{"formula": "ZrVW", "sg": "Imma, no. 74", "xc": "r2SCAN", "remark": "the magnetic order is undecided", "maximum magnetic moment on an individual atom [μ_B]": 0.39, "spontaneous magnetization [T]": 0.00, "magnitude of the spin polarisation of the Fermi-level density of states [%]": 0.00, "energy of the lowest non-ferromagnetic order relative to the ferromagnetic state [meV per magnetic atom]": -2}